According to DD-PBE0, F on O's site in amorphous InGaZnO4 of low density (4.75 g/cm³) (at an O site originally bonded to Ga at 1.80 Å, Zn at 1.91 Å, Zn at 2.10 Å) (remark: a learned potential made the glass; not checked against measurements; one site in one model) has a Fermi level, counted upwards from the conduction band minimum, at which the ion takes two electrons and parts into a neutral O vacancy and a distant ion (charge +1) of -0.49 eV. At the DD-PBE0 level, O-site Cl in amorphous Ga-Zn mixed oxide ([Ga]:[Zn] = 5:1) (avg. over sites) (remark: a learned potential made the glass; not checked against measurements) shows a Fermi level, counted upwards from the conduction band minimum, at which the ion takes two electrons and parts into a neutral O vacancy and a distant ion (charge +1) of -0.93 eV.